First-principles data

DFT-HSE06 gives a substitutional P impurity next to a native Si interstitial in Si (remark: P_Si–Si_i(+1) has rearranged away from the named sites) a defect magnetic moment μ in the q = +1 state of 0 μ_B. DFT-r2SCAN predicts that a dilute Ti solute in Ti3P-type Nb₃Si in P4₂/n, no. 86 (remark: it replaces Nb; with a chemical potential of 0.0 eV for the replaced atom) has a solution energy relative to the elemental solute of -0.18 eV. DFT-HSE06 predicts that F at the O position in In₆TeO₁₂ in R-3, no. 148 (site (0.02, 0.22, 0.4), multiplicity 18, Wyckoff letter f) (remark: further charges may be stable) has an E(+1/0) - E_VBM of 2.86 eV and an E_CBM - E(+1/0) of 0.01 eV. DD-RSH-CAM gives Tl on Pb's site in Pb2ZrTiO6 in R3m (site 3a at 0 0 0) an E(+1/−1) - E_VBM of 1.10 eV and an E_CBM - E(+1/−1) of 3.25 eV. DFT-HSE06 gives Al at the Zn position next to a missing Zn atom in ZnSe an E_bind (Al_Zn• + V_Zn′ → (Al_Zn-V_Zn)×, positive means attraction) of 0.55 eV and an E_bind (Al_Zn• + V_Zn′′ → (Al_Zn-V_Zn)′, positive means attraction) of 0.85 eV. DFT-HSE06 predicts that MgIrF₆ (0001) in R-3, no. 148 (half a layer of Mg termination above 3 F, from the bulk band edges) has a CBM depth below vacuum of 8.0 eV. DFT-r2SCAN gives a random alloy of Pt0.933Ag0.067S in P42/mmc an E_f of -0.5 eV atom⁻¹. r2SCAN+rVV10 with HSE06 band edges gives F at the Se position in BaSb₂Se₄ in P2₁/c, no. 14 (Wyckoff site 4e at 0.23, 0.16, 0.57, growth conditions giving the lowest defect formation energy) a defect formation energy at mid-gap of 1.19 eV. r2SCAN with HSE06 band edges gives an interstitial H atom in Ag₃Sn₂Si₃P₆ in I-43m, no. 217 (remark: further charges may be stable) an E(+1/−1) - E_VBM of 0.10 eV and an E_CBM - E(+1/−1) of 0.41 eV. r2SCAN with HSE06 band edges predicts that a native Y interstitial in YAM (Y₄Al₂O₉) has a number of unpaired electrons in the +3 charge state of 0.00, a number of unpaired electrons in the +2 charge state of 1, a number of unpaired electrons in the +1 charge state of 0.00, a number of unpaired electrons in the 0 charge state of 1 and a number of unpaired electrons in the -1 charge state of 0.00. r2SCAN+rVV10 predicts that Ba₃Zn₂P₄ (100) in C2/m, no. 12 (P termination above Zn) has a workfunction of 4.2 eV. r2SCAN+rVV10 gives ZnC₄N₆ (001) in Pnma, no. 62 (N (out of C₂N) termination above 2 C (out of C₂N) and N) a surface energy per unit area of 0.1 J/m^2.